## monoclinic Cd4 Hg1 S4 Se2 Zn1 [Cm, no. 8]
DFT (r2SCAN) results
E_mix (ref. Cd2HgS2Se and Cd2ZnS2Se, both Cmc21): 4.364 meV atom⁻¹